Computed values

Crystal; Symmetry; Case; Theory; Substitution energy E_sub [eV]
PdPtS2; Pmm2; Sb(Pt) (site 2 of 2), 1 out of 8; MACE-MPA-0 (machine-learned potential); 0.84